Calculated properties

At the PBEsol on HSE06 geometries level, the Hf_C defect in diamond (carbon) (charge -1, spin 1/2, about D2d symmetry, nucleus: C with 4 C at 1.54 to 1.57 Å, 2.96 Å from the atom with the most spin, mean of 8 alike) shows an isotropic ¹³C hyperfine coupling a of 12.6 MHz, an axial ¹³C hyperfine coupling b (A∥ = a + 2b) of 0.28 MHz and a net spin on the atom (in its Voronoi cell) of 0.010 electrons.
At the DD-PBE0 on HSE06 geometries level, Rh on Si's site in 3C-SiC (space group F-43m) (3C polytype, charge 0, spin 1/2, about C3v symmetry, nucleus: C with 4 Si at 1.88 to 1.89 Å, 4.78 Å from the atom with the most spin, mean of 3 alike) shows an isotropic ¹³C hyperfine coupling a of 21.4 MHz, an axial ¹³C hyperfine coupling b (A∥ = a + 2b) of 1.04 MHz and a net spin on the atom (in its Voronoi cell) of 0.013 electrons.
According to HSE06, a C_O-F_O pair in hafnium oxide (HfO2) (space group Pca2_1, no. 29) (charge 0, spin 1/2, on the O site with 3 Hf at a mean 2.10 Å and the O site with 4 Hf at a mean 2.18 Å, about C1 symmetry, nucleus: C with 4 Hf at 2.14 to 2.23 Å, part of the defect and with the most spin) (remark: this charge is never the stable one; the electron may be partly the host's own) has an isotropic ¹³C hyperfine coupling a of 31.5 MHz, an axial ¹³C hyperfine coupling b (A∥ = a + 2b) of 59.0 MHz, a net spin on the atom (in its Voronoi cell) of 0.681 electrons, a net s spin on the atom (in its PAW sphere) of 0.016 electrons and a net p spin on the atom (in its PAW sphere) of 0.342 electrons.
According to PBEsol on HSE06 geometries, C on B's site next to a vacancy of N in BN (space group F-43m) (charge +1, spin 1/2, about C3v symmetry, nucleus: C with 3 N at 1.47 Å, part of the defect and with the most spin) has an isotropic ¹³C hyperfine coupling a of 339 MHz, an axial ¹³C hyperfine coupling b (A∥ = a + 2b) of 56.5 MHz and a net spin on the atom (in its Voronoi cell) of 0.508 electrons.
According to DD-PBE0 on HSE06 geometries, C on O's site next to Ga on In's site in bixbyite In2O3 (space group Ia-3) (charge +3, spin 1/2, on the In site with 6 O at a mean 2.19 Å, about C1 symmetry, nucleus: C with 2 O at 1.27 Å and 1 Ga at 1.91 Å, part of the defect, 4.35 Å from the atom with the most spin) (remark: probably depends on the cell's size) has an isotropic ¹³C hyperfine coupling a of 14.3 MHz, an axial ¹³C hyperfine coupling b (A∥ = a + 2b) of 2.63 MHz and a net spin on the atom (in its Voronoi cell) of 0.024 electrons.